DFT results

DD-PBE0 gives Cl substituting for O in CaLa2O4 (Fd-3m) (1 in 16) a theoretical maximum bandgap in the neighbourhood of the Fermi energy of 4.168 eV, a theoretical E_LUMO − E_HOMO of 1.761 eV, a total magnetic moment per cell of 1 μ_B and a highest spin magnetic moment among all atomic sites of 0.144 μ_B. r²SCAN+SOC predicts that a Sb(Ta) center in TaRe3S4Te4 (R3m) (1/4 substitution) (remark: doubtful: it includes the strain energy of another functional's geometry) has a substitution energy of 3.01 eV.